DFT results

Within TASK, CoPtF6 (space group R-3) (+1.6% biaxial strain in the (10-10) plane) is found to have a total magnetic moment per atom of 0.38 μ_B/atom. HfMnRu2 (space group P4/mmm) (with the lattice vectors of NbMnRu2) was studied in PBEsol, where its total magnetic moment per atom equals 0.82 μ_B/atom. Within HSE06, MnMg3Se4 (space group P-42m) is found to have a total magnetic moment per atom of 0.00 μ_B/atom. Within r2SCAN, Zr6Cr3Ir2Pt (space group Cmmm) is found to have a total magnetic moment per atom of 0.25 μ_B/atom. KErS2 (space group R-3m) was studied in WC (remark: not the ground state), where its total magnetic moment per atom equals 0.75 μ_B/atom. Within PBEsol+SOC, Co4Al2InGe (space group Pmmm) is found to have a total magnetic moment per atom of 0.21 μ_B/atom. Within PBEsol, CaVZnF6 (space group P312) is found to have a total magnetic moment per atom of 0.33 μ_B/atom. CsCl-type TiCo (+2.25% [001]/[110] shear strain) was studied in HSE06, where its total magnetic moment per atom equals 0.46 μ_B/atom. CsGdS2 (space group P63/mmc) was studied in MS-B86bl, where its total magnetic moment per atom equals 1.75 μ_B/atom. Within PBEsol+SOC, NiWO4 (space group P2/c) (biaxially strained by +3% in the (100) plane) (remark: not the ground state) is found to have a total magnetic moment per atom of 0.33 μ_B/atom. Co4PtNi (space group P6/mmm) was studied in HSE06, where its total magnetic moment per atom equals 1.54 μ_B/atom. LaFeF6 (space group Fm-3m) (-0.8% biaxial strain in the (110) plane) was studied in PBEsol+U, where its total magnetic moment per atom equals 0.62 μ_B/atom.